First-principles data

## CdCu2O3 (space group P3m1)
DFT-PBEsol results
density of states within about 0.4 eV of the Fermi energy: 0.779 states/eV per atom
electron spin polarization in an energy window around EF: -8.09 %
maximum local spin moment: 0.180 Bohr magnetons